First-principles data

Ba₂Pt₄BiSb₃ in No. 115 by r2SCAN+rVV10 → enthalpy of formation -0.84 eV per atom
LaCu₁₂Be in No. 226 by DFT-r2SCAN → enthalpy of formation -0.10 eV per atom
Cs₂Tl₂MnCl₆ in No. 12 by r2SCAN+U+rVV10 → enthalpy of formation -1.65 eV per atom
K₃AgCu₂F₉ in No. 2 by r2SCAN+U → enthalpy of formation -2.28 eV per atom
YRuIrB₂ in No. 119 by DFT-r2SCAN → enthalpy of formation -0.70 eV per atom
C₈H₂₂I₆N₂Pb in No. 14 by r2SCAN+rVV10 → enthalpy of formation -0.27 eV per atom
Ag₂CuRhF₆ in No. 14 by DFT-r2SCAN → enthalpy of formation -1.46 eV per atom
YNiSb in F-43m by DFT-r2SCAN → enthalpy of formation -0.99 eV per atom
NaTl2AgI4 in P2/m by r2SCAN+rVV10 → enthalpy of formation -0.77 eV per atom
CaMg₃Cu₂ in No. 191 by DFT-r2SCAN → enthalpy of formation -0.07 eV per atom
Yb2CrH6 in Fm-3m by DFT-r2SCAN → enthalpy of formation -0.51 eV per atom
K3H2I in P-3m1 by r2SCAN+rVV10 → enthalpy of formation -0.72 eV per atom
C₂H₇NaO₄S₂ in No. 33 by r2SCAN+rVV10 → enthalpy of formation -0.82 eV per atom
CrTiO₄ in No. 12 by r2SCAN+U → enthalpy of formation -2.60 eV per atom
Mn₃FeSi₄ in No. 146 by DFT-r2SCAN → enthalpy of formation -0.32 eV per atom
Rb₂PuF₇ in No. 15 by r2SCAN+U → enthalpy of formation -3.31 eV per atom